Calculated properties

[DFT-PBEsol] SrCu2O3 (space group Cmmm, No. 65), point defect Zn(Cu), substituted fraction x = 1/12: substitution energy E_sub = -1.01 eV
[DFT-r2SCAN] LaFeIn5 (space group P4/mmm, No. 123), point defect Mg(In) (12-fold site), substituted fraction x = 1/20 (remark: not the ground state): substitution energy E_sub = 0.20 eV
[DFT-r2SCAN] K3PtH5 (space group P4/mbm, No. 127), point defect Au(Pt), substituted fraction x = 1/4: substitution energy E_sub = 2.54 eV
[vdW-DF-cx] InN (indium nitride), point defect As(In), substituted fraction x = 1/24 (remark: doubtful: it includes the strain energy of another functional's geometry): substitution energy E_sub = 1.58 eV